First-principles data

Within GGA-PBEsol, a stack of orthorhombic Hf0.5Zr0.5O2 between W(001) electrodes (IF2) (remark: one small model of the interface; the same calculation in HSE06 failed its lab check) is found to have an electron barrier from the Fermi level to the oxide's CBM of 1.04 eV.

a metal–insulator–metal stack of a-HfO2 between W(110) electrodes, with 6.2 more O atoms per nm² (IF2) was studied in LAK (remark: one small model of the interface; the same calculation in HSE06 failed its lab check), where its electron barrier from the Fermi level to the oxide's CBM equals 1.02 eV.

Within LAK, a stack of monoclinic ZrO2(010) between TiN(001) electrodes (IF1) (remark: one small model of the interface; the same calculation in HSE06 failed its lab check) is found to have an electron barrier from the Fermi level to the oxide's CBM of 0.39 eV.

Within LAK, a stack of orthorhombic Hf0.5Zr0.5O2 between TiN(111) electrodes (IF1) (remark: one small model of the interface; the same calculation in HSE06 failed its lab check) is found to have an electron barrier from the Fermi level to the oxide's CBM of 0.50 eV.

amorphous Ta2O5 sandwiched between TiN(001) electrodes, with extra oxygen at an areal density of 5.2 atoms/nm² (IF2) was studied in HSE (remark: one small model of the interface; this method failed its lab check), where its electron barrier from the Fermi level to the oxide's CBM equals 2.02 eV.

a stack of monoclinic HfO2(010) between TiN(001) electrodes with 3.7 more O per nm² (IF2) was studied in GGA-PBEsol (remark: one small model of the interface; the same calculation in HSE06 failed its lab check), where its electron barrier from the Fermi level to the oxide's CBM equals 1.47 eV.

Within HSE, a stack of amorphous SiO2 between Pt(111) electrodes (interface 1) (remark: one small model of the interface; run without spin; this method failed its lab check) is found to have an electron barrier from the Fermi level to the oxide's CBM of 3.89 eV.

Within r²SCAN, amorphous SiO2 sandwiched between TaN(001) electrodes, with extra oxygen at an areal density of 4.0 atoms/nm² (IF1) (remark: one small model of the interface; the same calculation in HSE06 failed its lab check) is found to have an electron barrier from the Fermi level to the oxide's CBM of 3.01 eV.

amorphous Al2O3 between (110)-oriented molybdenum electrodes (IF1) was studied in GGA-PBEsol (remark: one small model of the interface; the same calculation in HSE06 failed its lab check), where its electron barrier from the Fermi level to the oxide's CBM equals 1.10 eV.

Within HSE, a metal–insulator–metal stack of a-Al2O3 between W(110) electrodes, with 6.2 more O atoms per nm² (IF1) (remark: one small model of the interface; this method failed its lab check) is found to have an electron barrier from the Fermi level to the oxide's CBM of 1.41 eV.

Within HSE, amorphous SiO2 sandwiched between TiN(001) electrodes, with extra oxygen at an areal density of 1.7 atoms/nm² (IF2) (remark: one small model of the interface; this method failed its lab check) is found to have an electron barrier from the Fermi level to the oxide's CBM of 2.77 eV.

amorphous Al2O3 sandwiched between TaN(001) electrodes, with extra oxygen at an areal density of 4.8 atoms/nm² (IF1) was studied in GGA-PBEsol (remark: one small model of the interface; the same calculation in HSE06 failed its lab check), where its electron barrier from the Fermi level to the oxide's CBM equals 0.76 eV.

a stack of monoclinic HfO2(001) between Ti3AlC(001) electrodes (IF1) was studied in GGA-PBEsol (remark: one small model of the interface; the same calculation in HSE06 failed its lab check), where its electron barrier from the Fermi level to the oxide's CBM equals 0.41 eV.

Within GGA-PBEsol, a stack of monoclinic HfO2(001) between TaC(001) electrodes (IF2) (remark: one small model of the interface; the same calculation in HSE06 failed its lab check) is found to have an electron barrier from the Fermi level to the oxide's CBM of 0.52 eV.

a stack of amorphous HfO2 between Pt(111) electrodes (interface 1) was studied in r²SCAN (remark: one small model of the interface; the same calculation in HSE06 failed its lab check), where its electron barrier from the Fermi level to the oxide's CBM equals 2.70 eV.

amorphous Al2O3 sandwiched between TiN(001) electrodes, with extra oxygen at an areal density of 5.2 atoms/nm² (IF1) was studied in GGA-PBEsol (remark: one small model of the interface; the same calculation in HSE06 failed its lab check), where its electron barrier from the Fermi level to the oxide's CBM equals 2.61 eV.

Within LAK, a stack of amorphous HfO2 and amorphous SiO2 between TiN(001) electrodes with 1.7 more O per nm² (interface 1 (with the amorphous HfO2)) (remark: one small model of the interface; the same calculation in HSE06 failed its lab check) is found to have an electron barrier from the Fermi level to the oxide's CBM of 1.10 eV.

a stack of amorphous SiO2 between Ru(0001) electrodes with 1.1 more O per nm² (interface 1) was studied in r²SCAN (remark: one small model of the interface; the same calculation in HSE06 failed its lab check), where its electron barrier from the Fermi level to the oxide's CBM equals 3.07 eV.